Calculated properties

Compound & Symmetry & System & Theory & Remark & Result \\
\hline
O dangling bond (backed by two Hf) near the interface of amorphous HfO$_{2}$ on monolayer WS$_{2}$ & - & 1.1 Å into the amorphous HfO2 from interface 2, total charge 0, reaction: O-H + H′2 → O-H′ + HH′ & r2SCAN+rVV10 + transition-state theory with a kT/h prefactor & one path at one site in one model; not checked against measurements & base-10 logarithm of the zero-point-corrected forward rate in s⁻¹ at 125 °C -20.7; base-10 logarithm of the zero-point-corrected forward rate in s⁻¹ at 400 °C -6.8; log10 of the reverse-reaction rate per second with zero-point vibrational energy correction, 125 °C -20.7; log10 of the reverse-reaction rate per second with zero-point vibrational energy correction, 400 °C -6.8 \\
monoclinic (P21/c) ZrO2 with Ga on 6.25% of the cation sites and Ta on 6.25% of the cation sites & - & stress-free, one quasi-random Zr28Ga2Ta2O64 cell & hybrid DFT (HSE06) & not checked against measurements & smallest pseudocubic lattice constant 5.124 angstrom; intermediate pseudocubic lattice parameter 5.152 angstrom; maximum pseudocubic lattice parameter 5.327 angstrom \\
dissociative (e,2e) reaction of gas-phase SiH$_{3}$(NiPr$_{2}$) leading to neutral SiH$_{2}$(NiPr$_{2}$) and the H⁺ ion & - & - & r2SCAN-D4//ωB97X-D3(BJ) & not checked against measurements & thermochemical threshold at 0 K 17.16 eV \\
hexagonal elemental ruthenium & P6$_{3}$/mmc, #194 & B atoms randomly occupying interstitial sites, 6.2 per 100 lattice sites, atoms at rest, averaged over directions & LDA + Kubo-Greenwood on PBEsol geometries & not checked against measurements & ρ$_{0}$ 17.8 uOhm cm; residual resistivity per unit defect concentration 2.8 μΩ cm per % of sites \\